reduced-density amorphous InGaZnO4 (ρ = 5.53 g cm⁻³), Ga atom (bonded to 4 O at 1.76 to 1.93 Å), defect-free, quenched sample 7
functional: r²SCAN with semicore states
remark: such values missed their lab check; a learned potential made the glass
gallium-71 quadrupolar coupling C_Q: -29.8 MHz